Compound & Space group & Functional & Remark & Result \\
\hline
SrFe(AsO$_{4}$)$_{2}$ & C2/m, no. 12 & HSE06 hybrid DFT & - & calculated band gap 1.6 eV \\
RuRhGaSi & F-43m & r2SCAN meta-GGA & - & bulk modulus 242 GPa \\
Y$_{6}$Mg$_{23}$S & Fm$\bar{3}$m, no. 225 & r2SCAN meta-GGA & metallic, and in good metals electrons carry most of the heat & bulk over shear modulus 1.80; longitudinal sound speed 5.53 km/s; transverse sound speed 3.12 km/s; mean sound speed 3.47 km/s; Debye temperature 358 K; minimum lattice thermal conductivity 0.79 W/(m K) \\
Sr$_{2}$NiZn$_{7}$ & P$\bar{4}$m2, no. 115 & r2SCAN meta-GGA & - & absorption of a small sphere in water (400 to 700 nm) 20 μm²/μm³; absorption of a small sphere in water (700 to 1350 nm) 4.1 μm²/μm³ \\
hexagonal ZrO & P$\bar{6}$2m, no. 189 & r2SCAN meta-GGA & - & electrons per atom (filled shells, Zr 4d) 2.6; band centre from the Fermi level (filled shells, Zr 4d) -3.65 eV; electrons per atom (filled shells, O 2p) 4.9; band centre from the Fermi level (filled shells, O 2p) -7.08 eV \\
CrSe$_{2}$ & R3m, no. 160 & r2SCAN meta-GGA & - & mean spins with what they induce (Cr) 1.64 μB \\
K$_{2}$MoF$_{5}$ & C2/c, no. 15 & HSE06 hybrid DFT & - & calculated least direct gap 4.04 eV \\
Cs2ZnNiF6 & R-3m & r2SCAN+U & - & hole mass (in the ab plane) 4.7 m_e; hole mass (along c) 17 m_e \\